Formula & Symmetry & Method & Result \\
\hline
LuNi4Au & F-43m & r²SCAN & average spin moment per Ni atom including induced moments 0.32 μB \\
triclinic Zn$_2$Mn(AsO$_4$)$_2$ & P-1, #2 & r2SCAN+U & average spin moment per Mn atom including induced moments 5 μB \\
Ba2Cr2Ti4O13 & C2/m & r2SCAN+U & average spin moment per Cr atom including induced moments 3 μB \\
tetragonal K$_3$ZnNi$_2$F$_9$ & P4/mmm, #123 & r2SCAN+U & average spin moment per Ni atom including induced moments 2 μB \\
tetragonal ZrMnNiSi$_2$ & I-4m2, #119 & r²SCAN & average spin moment per Mn atom including induced moments 3.03 μB \\
hexagonal MoCrIr$_6$ & P-6m2, #187 & r²SCAN & average spin moment per Cr atom including induced moments 1.35 μB \\
monoclinic NaFeV$_2$O$_7$ & C2, #5 & r2SCAN+U & average spin moment per Fe atom including induced moments 5 μB \\
rhombohedral AlCr$_2$VS$_6$ & R3, #146 & r²SCAN & average spin moment per V atom including induced moments 2 μB \\